First-principles data

Crystal; Space group; Functional; Imaginary part of the dielectric constant due to interband transitions at 0.5 eV; Imaginary part of the dielectric constant due to interband transitions at 0.75 eV; Imaginary part of the dielectric constant due to interband transitions at 1 eV; Imaginary part of the dielectric constant due to interband transitions at 1.25 eV; Imaginary part of the dielectric constant due to interband transitions at 1.5 eV; Imaginary part of the dielectric constant due to interband transitions at 2 eV
Zr2MoGa; P4/mmm; r2SCAN; 58; 40; 25; 24; 24; 22